When Ag_{Pt} in tetragonal platinum dialuminide (PtAl2) (I4/mmm, no. 139) (under +1% of biaxial strain in the (001) plane, 1 in 8) is calculated with PBEsol, the ΔE_sub is 2.4 eV.

Measurements on unstrained WO3 (monoclinic, P21/c) find a band gap of 2.8 eV. We ran PBEsol on tetragonal tungstia (WO3) (P4/mmm, no. 123) (under -1% of biaxial strain in the (001) plane) and found that its calculated largest Eg near the Fermi energy is 0.541 eV and its calculated energy of the lowest unoccupied state relative to the highest occupied state is 0.541 eV.